Computed values

Q: What does B3LYP-D4/C-PCM give for the second intermediate in the aqueous cleavage of the B-N bond of B(OH)2-NHSiH3 (a cluster model of SiBN) by acid hydrolysis with H3O⁺ (3 further explicit waters, etchant at 1 mol/L, associative path; at this point: adduct)?
A: The B-N distance (bond to the leaving group) is 1.654 Å.

Q: What does PBE0-D3(BJ) give for gaseous B(NiPr2)3?
A: The B-N distance (centre to ligand) is 1.448 Å, the intrinsic atomic orbital charge on the central B is 0.35 e and the Bader charge on the central B is 2.23 e.

Task: estimate the B3LYP-D4/C-PCM result for the second transition state in the aqueous cleavage of the B-N bond of B(OH)2-NHB(NH2)2 (a cluster model of boron nitride) by F⁻ (3 further explicit waters, etchant at 1 mol/L, associative path; at this point: H transfer).
Answer: B-N distance (bond to the leaving group) 1.569 Å and magnitude of the imaginary frequency 1062 cm-1

Q: What does B3LYP-D4/C-PCM give for the third transition state in the aqueous cleavage of the B-N bond of B(NH2)(OH)-NHB(NH2)2 (a cluster model of boron nitride) by HF2⁻ (3 further explicit waters, etchant at 1 mol/L, associative path; at this point: H transfer)?
A: The B-N distance (bond to the leaving group) is 1.626 Å and the magnitude of the imaginary frequency is 639 cm-1.

Q: What does B3LYP-D4/C-PCM give for the second intermediate in the aqueous cleavage of the B-N bond of B(OH)2-NHB(NH2)2 (a cluster model of boron nitride) by acid hydrolysis with H3O⁺ (3 further explicit waters, etchant at 1 mol/L, associative path; at this point: adduct)?
A: The B-N distance (bond to the leaving group) is 1.692 Å.

Task: estimate the B3LYP-D4/C-PCM result for the first saddle point along the B–N bond-breaking path for B(OH)$_{2}$-NHSiH$_{3}$ (SiBN cluster model) + F⁻ in water (3 further explicit waters, etchant at 1 mol/L, associative path; at this point: B-F forms).
Answer: B-N distance (bond to the leaving group) 1.469 Å, magnitude of the imaginary frequency 234 cm-1, B-F distance (forming bond) 1.896 Å and angle between the forming bond and the bond to the leaving group 103 degrees

Task: estimate the ωB97X-D3(BJ) result for gaseous B(NMe3)⁺ (singlet, cation of: (trimethylamine)boron).
Answer: B-N distance 1.526 Å

Q: What does B3LYP-D4/C-PCM give for the second transition state in the aqueous cleavage of the B-N bond of B(OH)2-NHBH2 (a cluster model of boron nitride) by F⁻ (3 further explicit waters, etchant at 1 mol/L, associative path; at this point: B-N breaks and H transfer)?
A: The B-N distance (bond to the leaving group) is 1.892 Å and the magnitude of the imaginary frequency is 223 cm-1.